Computed values

At the DFT (r2SCAN) level, a sheet of SnHgBi4Te8 (remark: doubtful) shows an E_vac − E_VBM of 5.44 eV. At the LAK level, a 2D sheet of GeBi2STe3 (uniaxial strain of +1.5% in the sheet plane, transverse to the shortest primitive vector) (remark: doubtful) shows an E_vac − E_VBM of 5.32 eV. According to DFT (PBE), a 2D sheet of tungsten diselenide has an E_vac − E_VBM of 5.10 eV. At the DFT (r2SCAN) level, a 2D sheet of InGaSe2 (lattice fixed to that of InGaS2) (remark: doubtful) shows an E_vac − E_VBM of 5.97 eV. According to DFT (r2SCAN), a 2D sheet of WSTe (remark: doubtful) has an E_vac − E_VBM of 4.40 eV. At the DFT (PBE) level, a 2D sheet of Hf3Se5Te (-0.8% uniaxial strain along the shortest lattice vector) shows an E_vac − E_VBM of 5.25 eV. According to hybrid DFT (HSE06), a 2D sheet of manganese iodide has an E_vac − E_VBM of 6.34 eV. According to hybrid DFT (HSE06), a sheet of BiSbS3 has an E_vac − E_VBM of 6.38 eV. According to DFT (r2SCAN), a sheet of GeYSbTe4 (remark: doubtful) has an E_vac − E_VBM of 6.29 eV. According to DFT (r2SCAN), a 2D sheet of titanium tribromide has an E_vac − E_VBM of 5.19 eV. According to DFT (PBE), a 2D sheet of AlBAs2 has an E_vac − E_VBM of 5.08 eV. At the hybrid DFT (HSE06) level, a 2D sheet of WMoS4 shows an E_vac − E_VBM of 6.29 eV. According to hybrid DFT (HSE06), a sheet of MoSeTe (remark: doubtful) has an E_vac − E_VBM of 5.92 eV. At the SCAN level, a 2D sheet of Ti2GeO2 shows an E_vac − E_VBM of 5.35 eV. According to DFT (PBE), a 2D sheet of InGaS2 (remark: doubtful) has an E_vac − E_VBM of 6.08 eV. At the PBEsol+U level, a 2D sheet of MgSn3O4 (remark: doubtful) shows an E_vac − E_VBM of 5.38 eV.